DFT results

compound, case, theory, remark, "EB(In 3d5/2) (adsorbate-free surface E_vac = 0, calibrated to one experimental line) [eV]"
clean (110)-oriented InAs surface, "surface In atom (bonded to H and 3 As; 0.1 Å below the adsorbate-free surface's top heavy atom) beside the adsorbed product of the step H2 → H* + H* (H2 dissociates at a bond to H), adsorbed at an areal density of 0.64/nm²", r²SCAN ΔSCF on r²SCAN+rVV10 geometries, "its lab check passed, but had no case like this; its calibration, in a metal, may not carry over; the product may have lower forms", 448.86